DFT results

Compound; Case; Theory; Remark; Result
amorphous InGaZnO4 (cooled at 270 K/ps); O atom (bonded to 2 In and 1 Zn at 1.93 to 2.05 Å), defect-free, quenched sample 8; r2SCAN meta-GGA; "such values missed their lab check; a learned potential made the glass"; "¹⁷O quadrupolar coupling constant C_Q 4.34 MHz; electric field gradient asymmetry parameter 0.78"
amorphous InGaZnO_x (In/Ga/Zn molar ratio 1/1/2); "In atom (neighbours O at 2.13, 2.13, 2.16, 2.17 and 2.21 Å; nearest metal Zn at 2.95 Å; 6.56 Å from the defect) at an O vacancy holding one H (charge 0; as H on metal; the missing O was bonded to 1 In and 2 Zn; nearest metals Zn at 1.8 Å, Zn at 2.2 Å, Zn at 2.8 Å, In at 3.0 Å and Zn at 3.3 Å)"; HSE06 on r2SCAN geometries; "not checked against measurements; a learned potential made the glass; it may ionize in a larger cell; this method's Ga and In couplings were 30 to 70% too small in two measured radicals; the isotropic part lacks core polarization; this form is never the stable one in HSE06"; "a_iso(¹¹⁵In) 130 MHz; ¹¹⁵In hyperfine coupling tensor principal component (smallest in magnitude) 129 MHz; middle eigenvalue of the In-115 hyperfine matrix (ordered by magnitude) 130 MHz; A_max(¹¹⁵In) (hyperfine principal value of largest magnitude) 132 MHz"
reaction Mo((CH3)3CN)2(N(CH3)2)2(g) + 8 CH3OH(g) → Mo(s) + 2 HN(CH3)2(g) + 8 HCHO(g) + N2(g) + 8 CH4(g); -; rev-vdW-DF2; this method missed its lab check, putting depositions too far uphill; "ZPE-uncorrected reaction energy (electronic energies only) 4.26 eV; reaction Gibbs energy at 200 °C with all gaseous species at partial pressures of 1 bar -3.69 eV; reaction Gibbs energy at 300 °C with all gaseous species at partial pressures of 1 bar -5.08 eV; reaction Gibbs energy at 400 °C with all gaseous species at partial pressures of 1 bar -6.45 eV"
OH-terminated α-cristobalite SiO2(101) bearing 4.9 single Si–OH groups per square nanometer; "O atom (in C9H17HfN2O3; bonded to H and O; donating an H bond to O) of the adsorbed product of the step O-Hf(C5H5)(NMe2)2* + O3 → O-Hf(C5H5)(NMe2)(NMeCH2-OOOH)* (earlier: HfCp(NMe2)3 binds at O-H and loses NMe2 as HNMe2), surface concentration Γ = 0.61 nm⁻²"; r2SCAN+rVV10; the product may have lower forms; "bond length d(O-H) 0.98 Å; d_O-O 1.44 Å; H···O hydrogen-bond length (as donor) 1.79 Å; Δz above the uppermost heavy atom of the adsorbate-free surface 2.0 Å"
O filling a single Ni vacancy 0.7 Å beneath the δ-Ni2Si(100) surface with Ni termination; indexed with b < a < c, O off-site after relaxation; RPBE on rescaled rev-vdW-DF2 geometries; "the same calculation in rev-vdW-DF2 missed its lab check on pure metals; the clean slab may be magnetic"; substitution energy E_sub with μ_O = E(H2O) − E(H2) in the gas phase and μ_Ni from FM bulk Ni 0.93 eV
Si; point defect W_{i}, charge +1, spin 1/2, about C3v symmetry, nucleus: Si with 4 Si at 2.34 to 2.38 Å and 1 W at 2.50 Å, 2.5 Å from the atom with the most spin; r2SCAN on HSE06 geometries; "sensitive to the k-mesh; rough, as it's sensitive to the k-mesh; the isotropic part lacks core polarization"; "²⁹Si isotropic hf coupling (Axx + Ayy + Azz)/3 37.6 MHz; ²⁹Si dipolar hyperfine coupling T (A∥ = a_iso + 2T) -1.50 MHz"
SrF2 (111); reaction Sr* + 2 F* + H2(g) → Sr vacancy + SrHF(g) + HF(g) at a top Sr atom (originally bonded to 7 F), periodic surface cell, 1.29 nm² in area; ωB97M-V//r2SCAN+rVV10; r2SCAN+rVV10 missed its lab check on which materials etch; energy of the overall reaction per atom removed 9.00 eV
monoclinic (P21/c) ZrO2 with Si on 12.5% of the cation sites, with the dopants clustered on neighbouring sites; stress-free, Zr28Si4O64 cell; DFT-LDA; -; "mean static dielectric constant at fixed strain 18.9; smallest principal component of the clamped static dielectric tensor 16.3; middle principal static relative permittivity at fixed strain 18.0; maximum principal value of the clamped static dielectric tensor (constant strain) 22.4"
Al1 N1; point defect Na_{Al}, charge state -2, free-carrier scattering neglected, defect concentration 1 × 10²⁰ cm⁻³, directionally averaged; HSE06 (partly with r2SCAN force constants) + T-matrix and Boltzmann transport; "the same calculation in r2SCAN missed its lab check on dopants that give free carriers; the defect's scattering is probably a little low"; "κL (300 K, boundary MFP 20 nm) 27.9 W/m·K; κL (300 K, boundary MFP 100 nm) 57.8 W/m·K; κL (300 K, boundary MFP 1000 nm) 104 W/m·K"
Ru(0001) slab with an ordered (2×2) overlayer of O adatoms in threefold hcp positions (¼ monolayer); "C atom (in C3H9Si; bonded to 3 H and Si; one of 3 alike) of the adsorbed product of the step SiMe3(NMe2) → SiMe3* + NMe2*, surface concentration Γ = 0.99 nm⁻²"; PBEsol ΔSCF on r2SCAN+rVV10 geometries; "its lab check passed, but had no case like this; the product may have lower forms; the hole is probably overscreened in this small cell"; EB(C 1s) (EF = 0, calibrated to one experimental line) 284.13 eV
interstitial O near the SiO2/Si(110) interface; 0.3 Å on the Si side of interface 1, coordinated by 3 Si at charge +2 and by 2 Si at charge 0; HSE06 hybrid DFT; "one site in one model; its depth differs with its charge"; "net spin moment, q = +1 1 μB; d_min of the O atom (bond to Si, q = +1) 1.594 Å; net atomic charge on the O atom from IAO population analysis, charge state +1 -0.89 e; Hirshfeld spin moment of the Si atom carrying the most spin, charge state +1 0.56 μB"
the aqueous cleavage of the Si-N bond of SiF3-NHSiH3 (a cluster model of silicon nitride) by water (helped by HF); 3 further explicit waters, etchant at 1 mol/L, associative path; ωB97M-V/SMD//B3LYP-D4; "this method missed its lab check; no saddle was found, so a constrained structure stands in for it"; electronic energy ΔE of the third TS (rupture of the Si–N bond) measured from the isolated reactants -48.3 kJ/mol